Simulation summary

Co2Pd (I4/mmm) by LDA → mean density of states in a window of roughly ±0.2 eV centred on E_F 0.927 states/eV per atom, average Fermi velocity 3.590 10⁵ m/s, degree of spin polarisation around E_F -62.97 %, largest atomic spin magnetic moment 1.808 μ_B
NbMoN2 (Pmm2) by WC → mean density of states in a window of roughly ±0.2 eV centred on E_F 0.407 states/eV per atom, average Fermi velocity 4.423 10⁵ m/s